Computed values

Crystal	Symmetry	Case	Functional	Result
rhombohedral graphite (carbon)	R$\bar{3}$m, no. 166	under uniaxial strain of +1% in the [11$\bar{2}$0] direction, other dimensions fixed	LDA	energy relative to the unstrained cell 2.110 meV/atom; uniaxial stress, positive in tension 11.02 GPa
monoclinic HgTcF$_{6}$	C2/m, no. 12	under +1.12% shear between [001] and [010]	r2SCAN+D3(BJ)	energy relative to the unstrained cell 0.022 meV/atom; shear stress -0.042 GPa
monoclinic PdSBr	C2/m, no. 12	+3% biaxial strain parallel to (001), zero out-of-plane strain	r2SCAN+rVV10	energy relative to the unstrained cell 11.28 meV/atom; mean in-plane stress, positive in tension 2.466 GPa
tetragonal MgCd$_{4}$O$_{5}$	I4/m, no. 87	under uniaxial strain of +2% in the [100] direction, other dimensions fixed	MACE-MPA-0 (machine-learned potential)	energy relative to the unstrained cell 2.685 meV/atom; uniaxial stress, positive in tension 3.212 GPa
monoclinic In$_{3}$GaP$_{3}$Sb	Cm, no. 8	under uniaxial strain of +3% in the [010] direction, other dimensions fixed	PBEsol	energy relative to the unstrained cell 7.156 meV/atom; uniaxial stress, positive in tension 2.916 GPa
LiNbO3-type zinc metastannate	R3c, no. 161	+1.5% biaxial strain parallel to (11$\bar{2}$0), zero out-of-plane strain	BEEF-vdW	energy relative to the unstrained cell 5.072 meV/atom; mean in-plane stress, positive in tension 4.825 GPa
cubic TaNi$_{7}$	Fm$\bar{3}$m, no. 225	under uniaxial strain of +3% in the [110] direction, other dimensions fixed	SevenNet-0 (machine-learned potential)	energy relative to the unstrained cell 9.423 meV/atom; uniaxial stress, positive in tension 8.261 GPa
orthorhombic Y$_{3}$Rh$_{2}$ZnAu$_{2}$	Ama2, no. 40	under +1.5% shear between [100] and [001]	PET-MAD-S 1.6 (machine-learned potential)	energy relative to the unstrained cell 0.630 meV/atom; shear stress 0.642 GPa